MgCdSSe [P3m1] (-1.5% biaxial strain in the (0001) plane, other dimensions held) was studied in GLLB-SC, where its theoretical band gap equals 2.84 eV.
Within HSE06, Pb2Cd2SSe3 [Pm] (+1.2% shear strain between [001] and [010]) is found to have a theoretical band gap of 1.03 eV.
Within TASK, MgCd3S3Se [P3m1] (-2.4% biaxial strain in the (0001) plane) is found to have a theoretical band gap of 2.45 eV.
ZrNi2Si2 [I4/mmm] (-1.5% biaxial strain in the (110) plane) was studied in HSE12s, where its theoretical band gap equals 0.00 eV.
Within HSE06, monoclinic ordered Na₀.₅Li₁.₅SrSe₂ [#8] is found to have a theoretical band gap of 3.84 eV.
orthorhombic BaSi₆N₈O [#44] (biaxially strained by -3.6% in the (001) plane, cell otherwise fixed) was studied in PBEsol, where its theoretical band gap equals 4.27 eV.
In experiments on unstrained Ta2Si (I4/mcm), the band gap is 0 eV (metallic, no gap). Within r²SCAN+rVV10, trigonal Ta₂Si [#164] (-2% equibiaxial strain in (10-10)) is found to have a theoretical band gap of 0.00 eV.
Within PBEsol, orthorhombic Ca₂Pt₂Ga [#71] (in the unit cell of Ca₂Pt₂Sn) is found to have a theoretical band gap of 0.00 eV.
cubic TiTaWPt [#216] was studied in SCAN+rVV10, where its theoretical band gap equals 0.00 eV.
tetragonal LaCuZnAl₂ [#119] was studied in HSE06, where its theoretical band gap equals 0.00 eV.
tetragonal TaPbP [#129] was studied in r²SCAN+SOC, where its theoretical band gap equals 0.00 eV.
Within HSE06, ZnHfO3 [R3c] (+1.5% uniaxial strain along [1-100], other dimensions held) is found to have a theoretical band gap of 5.25 eV.
Within evGW@r²SCAN, NaAgF2 [P21/m] (+2% uniaxial strain along [100], other dimensions held) is found to have a theoretical band gap of 4.38 eV.
Within TM, CrTiWN3 [P3m1] is found to have a theoretical band gap of 0.00 eV.
Within MS-PBEl, tetragonal LuCuIn₃ [#107] is found to have a theoretical band gap of 0.00 eV.
Within M11, HfRuIrAl [F-43m] is found to have a theoretical band gap of 4.34 eV.